Simulation summary

Q: What does one-shot HSE06 on r2SCAN+rVV10 orbitals and geometries give for a freestanding nanosheet of polar Pmn2_1-phase HfO2 with (011) faces and 5 cation layers (indexed on a 3.4 × 5.1 × 3.8 Å cell, with 1 × (OH⁻ added on the positive face and H⁺ added on the negative face) per 43 Å² cell, faces named by its polarization as cut) (remark: not checked against measurements; the film left that phase as it relaxed, and what it became depends on the search; sensitive to the arrangement of H; the k-mesh can miss a band edge)?
A: The ionization energy I at the face with positive polarization charge is 6.24 eV, the ionisation energy at the polarisation's negative face is 7.40 eV, the electron affinity χ of the positively poled surface is 1.17 eV, the electron affinity E_vac − EC on the side with negative bound polarization charge is 2.33 eV and the computed Eg (counting any surface states) is 5.1 eV.

Q: What does r2SCAN+rVV10 give for an antipolar Pbca Hf0.5Zr0.5O2 (210) slab in vacuum (8 cation layers) (indices in the a, b, c = 10.0, 5.2, 5.1 Å setting, Hf/Zr alternating plane by plane, adsorbate-free) (remark: the same calculation in HSE06 missed its lab check; the k-mesh can miss a band edge)?
A: The IP (bulk VBM, higher-vacuum-level side) is 6.37 eV and the E_vac − E_VBM(bulk) on the side with the lower vacuum level is 6.26 eV.

Q: What does r2SCAN+rVV10 give for a freestanding (112)-oriented tetragonal ZrO2 (P42/nmc) thin film with a thickness of 8 cation layers (H2O adsorbed on both surfaces at 3 per 37 Å² each, indexed to lattice parameters 3.6, 3.6 and 5.2 Å) (remark: the same calculation in HSE06 missed its lab check; it may have no barrier to the lower form; some molecules are loosely bound and turn easily; sensitive to the arrangement of H; only metastable; the k-mesh can miss a band edge)?
A: The ionisation potential from the bulk valence band maximum averaged over the two faces is 7.24 eV.